First-principles data

At the DFT-r2SCAN level, Fe6SnSi (space group P4/mmm) shows a calculated electronic band gap of 0.0 eV.
According to DFT-r2SCAN, perovskite DyRhO3 (remark: 4f levels left out) has a calculated electronic band gap of 1.2 eV.